First-principles data

Q: What does PBEsol give for Rh₈CuNi (P4/mmm)?
A: The calculated electronic band gap is 0.0 eV.

Task: estimate the rev-vdW-DF2 result for Y₃Sc₃C₂ (C2/m) (C2/m ordering, 50% unlike pairs) (remark: doubtful: it includes the strain energy of another functional's geometry).
Answer: total energy with respect to the C2-ordered phase -0.075 meV/atom

Task: estimate the HSE06 result for InAl₅P₂As₄ (P3m1) (at 1.5 gigapascals).
Answer: calculated smallest direct gap 2.009 eV and directional harmonic mean hole mass ⟨1/m_h*⟩⁻¹ 0.311 m0

Q: What does rMS-RPBEl give for Ta4RuAu (P4/mmm)?
A: The calculated electronic band gap is 0.0 eV.